{"compound": "wurtzite AlN", "space_group": "P63mc", "system": "Cr on Al's site, charge +1, spin 1, about C3v symmetry, nucleus: Al with 4 N at 1.88 to 1.92 Å, 4.95 Å from the atom with the most spin", "method": "DD-PBE0 on HSE06 geometries", "²⁷Al quadrupolar coupling constant [MHz]": 3.60, "Voronoi atomic spin population ρ [electrons]": 0.000}
{"compound": "α-Al2O3", "system": "La at the Al position paired with C at the O position, charge -1, spin 1/2, about C1 symmetry, nucleus: Al with 5 O at 1.88 to 2.06 Å and 1 C at 1.89 Å, 1.89 Å from the atom with the most spin", "method": "r2SCAN on HSE06 geometries", "²⁷Al quadrupolar coupling constant [MHz]": -15.4, "Voronoi atomic spin population ρ [electrons]": 0.008}